HSE06 gives a Vac$_\text{Se}$ center in tetragonal Ga2 Se4 Zn1 (P$\bar{4}$2m, #111) a (0/2+) transition level above the valence band of 1.02 eV, a (0/2+) transition level below the conduction band of 1.16 eV, a (2-/0) transition level above the valence band of 2.07 eV and a (2-/0) transition level below the conduction band of 0.10 eV.